Compound  Theory  Remark  Schottky barrier Φ_n [eV]  Schottky barrier Φ_p [eV]
single-layer PdS2/ZrTe2  r2SCAN+rVV10 with HSE06 band edges  this method failed a lab check: a barrier's change between two contacts, against spectra  0.989  1.248
interface between Hf5Si3 and ZnO(000-1)  r2SCAN with HSE06 band edges  this method failed its lab check  0.15  2.35
interface between Nb4N5 and Ge(110)  r2SCAN with HSE06 band edges  this method failed its lab check  0.62  0.03
SrS2(100) with a Pt2Si(100) overlayer  r2SCAN+rVV10 with HSE06 band edges  this method failed a lab check: a barrier's change between two metals on one substrate  1.86  0.52